Compound; Symmetry; Case; Functional; Remark; Result
Ti2NbHfO8; C222; -; PET-OMat-S (machine-learned potential); -; bulk modulus 177 GPa
ordered GeS1.25Se0.75; Pm; -; r²SCAN; doubtful: it includes the strain energy of another functional's geometry; energy of formation -0.21 eV per atom
PbGe4S5; I4/mmm; in the unit cell of PbSn4S5; PBEsol; doubtful: the gap is so narrow that the bands may be inverted; hole mass (harmonic mean over directions) 0.138 m_e
ZnCdSeTe; R3m; -; PBE; doubtful: it includes the strain energy of another functional's geometry; energy of formation -0.54 eV per atom
MoZrS4; P-6m2; -0.8% uniaxial deformation along [0001]; PW91; doubtful; density of states within about 0.2 eV of the Fermi level 0.172 states/eV per atom
SnTiCa2O6; P4/mmm; under an applied pressure of 6 GPa; r²SCAN; -; "lattice constant a 3.910 Å; lattice constant c 7.790 Å; density 4.779 g/cm³; mean distance to the nearest neighbour 2.081 Å; shortest distance from Sn to its first shell of neighbours 1.955 Å; longest distance from Sn to its first shell of neighbours 2.012 Å"
LiNbSO; Pmm2; -1.6% uniaxial strain along [100]; PBE; -; "longest distance from S to its first shell of neighbours 2.398 Å; mean transverse strain 0.346 %"
scheelite-type yttrium chromate(V); -; +2% isotropic strain within the (001) plane; PBE; -; calculated band gap 0.00 eV
SnGeTi2O8; Pmmm; -; HSE06; -; calculated smallest direct gap 3.055 eV
TiAlCaLaO6; F-43m; -; PBE; -; volume 11.4 Å³ per atom
MnHf; P-6m2; -; PBE; not the ground state; bulk modulus 94 GPa
SnSrS3; Amm2; under an applied pressure of 4.5 GPa; TPSS; -; density of states within about 0.2 eV of the Fermi level 0.199 states/eV per atom
AlGaIn4P6; Cm; +1.5% uniaxial deformation along [100]; rVV10; -; calculated band gap 0.87 eV
ZnHg2Te3; C2; +1% isotropic strain within the (100) plane; PET-OMat-S (machine-learned potential); -; volume 32.2 Å³ per atom
Co8MoNbTa2; P3m1; +0.8% uniaxial deformation along [0001]; PET-OMat-S (machine-learned potential); -; volume 12.5 Å³ per atom
Al2CoNb; I-4m2; -; MACE-MPA-0 (machine-learned potential); -; "shear modulus (Hill average) 30.71 GPa; Young's modulus (Hill average) 86.05 GPa; elastic constant C11 182.7 GPa; elastic constant C12 179.3 GPa; elastic constant C13 113.7 GPa; elastic constant C33 159.0 GPa"